DFT results

Q: What does MACE-MPA-0 (machine-learned potential) give for CaPb2Zr3O9 in Amm2 ([010] axis strained uniaxially by -2%)?
A: The E_strain is 3.235 meV/atom and the uniaxial stress σ (positive in tension) is -3.414 GPa.